Calculated properties

HgK2Te2 (Ibam), Sb_Te, 1 of 12 replaced by DFT (LDA) (remark: doubtful: it includes the strain energy of another functional's geometry) -> substitution energy 1.63 eV
Pd20Te7 (R-3), I substituting for Te (12-fold site), 1 in 14 by DFT (LDA) (remark: doubtful: it includes the strain energy of another functional's geometry) -> substitution energy 0.94 eV
monoclinic lanthanum tantalate, Cd_Ta, 1 of 4 replaced by mBEEF (remark: doubtful: it includes the strain energy of another functional's geometry) -> substitution energy 12.04 eV
In5Al3P5As3 (P3m1), Se substituting for As (site 1 of 3), 1 in 9 by hybrid DFT (HSE06) (remark: doubtful: it includes the strain energy of another functional's geometry) -> substitution energy 0.41 eV
Hf2Se8TaTi (P2/m), Sb_Se (site 2 of 4), 1 of 16 replaced by r2SCAN+D3(BJ) -> substitution energy 1.75 eV
BaLaSi2Zn2 (P-3m1), Mg_Zn, 1 of 8 replaced by WC (remark: doubtful: it includes the strain energy of another functional's geometry) -> substitution energy 0.59 eV
Ba2LaNbO6 (C2/m), Ag_Nb, 1 of 4 replaced by r2SCAN+D3(BJ)-ATM -> substitution energy 11.63 eV
S4Te2W3 (Cm), vanadium atom occupying a W lattice site (next to 5 S and 1 Te), 1 of 9 replaced by optB88-vdW (remark: doubtful: it includes the strain energy of another functional's geometry) -> substitution energy -0.49 eV
Ag2CaZn2 (I4/mmm), Au_Ag, 1 of 10 replaced by hybrid DFT (HSE06) (remark: doubtful: it includes the strain energy of another functional's geometry) -> substitution energy -0.62 eV
L12 InPt3, As_In, 1 of 8 replaced by PET-MAD-S 1.6 (machine-learned potential) -> substitution energy 1.57 eV
Pt3RhSi4Zr2 (P-4m2), Sc_Zr, 1 of 8 replaced by DFT-PBEsol -> substitution energy -0.22 eV
CuBC4N4 (copper(I) tetracyanoborate) (P-43m), Al_N, 1 of 16 replaced by r2SCAN+rVV10 -> substitution energy 4.56 eV
AsGa2In2P3 (Amm2), Si_In, 1 of 8 replaced by r2SCAN+rVV10 -> substitution energy 1.27 eV
In2Ga2As3Sb (Pmm2), Hg substituting for Ga (next to 4 As), 1 in 8 by WC (remark: doubtful: it includes the strain energy of another functional's geometry) -> substitution energy 0.90 eV
Hf2Te6V (P-1), Cr_V, 1 of 4 replaced by r2SCAN+rVV10 (remark: doubtful: it includes the strain energy of another functional's geometry) -> substitution energy -2.21 eV
MoS3SeW, Br_Se in a sheet, 1 of 6 replaced by r2SCAN+rVV10+SOC (remark: doubtful) -> substitution energy 1.24 eV
Ba2CoMoO6 (Fm-3m), W substituting for Mo, 1 in 4 by DFT (r2SCAN) (remark: doubtful: the cells may differ in a second way, such as a distortion that only some of them made, so their differences needn't come from the stated change) -> substitution energy -1.30 eV
Ba3N2O12Si6 (P-3), As_N, 1 of 4 replaced by DFT-PBEsol (remark: doubtful: two programs disagree under PBEsol) -> substitution energy 5.66 eV
AtH4N (P-43m), P_N, 1 of 8 replaced by SOGGA (remark: doubtful: it includes the strain energy of another functional's geometry) -> substitution energy 2.58 eV
InN2Sc (R3m), O_N (site 2 of 8), 1 of 24 replaced by DFT-PBEsol -> substitution energy -2.77 eV
NbRu2Ti (P4/mmm), Ta_Nb, 1 of 8 replaced by hybrid DFT (HSE06) (remark: doubtful: it includes the strain energy of another functional's geometry) -> substitution energy -0.40 eV
Al3Cr (I4/mmm), Mn_Cr, 1 of 8 replaced by DFT-PBEsol -> substitution energy -0.42 eV
TaIr3 (R-3m), Zr substituting for Ta (site 1 of 2), 1 in 12 by hybrid DFT (HSE06) -> substitution energy -0.07 eV
half-Heusler RuSbV (F-43m), Ir_Ru, 1 of 8 replaced by DFT (LDA) (remark: doubtful: it includes the strain energy of another functional's geometry) -> substitution energy -0.19 eV